| crystal | space group | system | functional | heat of formation [eV atom⁻¹] | experiment |
|---|---|---|---|---|---|
| Ir2 Si1 | #225 | - | r²SCAN | -0.54 | - |
| Nb1 O6 Sc1 Sr2 | #225 | - | r2SCANh | -3.42 | - |
| C1 Li1 N1 O1 | #160 | - | GGA-PBE | -0.98 | - |
| tetragonal WO3 | #129 | - | r²SCAN | -2.30 | WO3 (yellow, P21/c): formation enthalpy -200.8 kcal/mol (298 K) |
| K3Cu2O4 | Cmcm | - | r²SCAN | -1.22 | - |
| Au3 Cs4 H2 N1 | #38 | - | r2SCAN+rVV10 | -0.35 | - |
| Ca1 P2 Ru1 Zn1 | #129 | no spin | r²SCAN | -0.82 | - |
| Al1 Pt1 Sc1 | #189 | - | r²SCAN | -1.20 | - |